DFT results

At the r2SCAN with HSE06 band edges level, lithium at the cadmium position in monoclinic Cu2CdGeSeS3 (Cm) (Δμ at the growth limit of lowest defect ΔHf) shows a formation energy with Fermi level at valence band top (charge 0) of 0.86 eV and a formation energy with Fermi level at valence band top (charge -1) of 0.92 eV.

At the DFT-r2SCAN level, the random-alloy phase of Sc0.1In0.9TaO4 (P2/c) shows an energy of formation of -2.72 eV per atom.